Simulation summary

BaCaMgBr6 in P-31c; r2SCAN+rVV10; calculated band gap 5.2 eV
Rb2Al2O(AsO4)2 in P-1, #2; HSE; calculated band gap 5.8 eV
CeNiAsH2 in P63/mmc, #194; r²SCAN; calculated band gap 0.0 eV
CaSi(PO4)2 in C2/m; HSE; calculated band gap 7.5 eV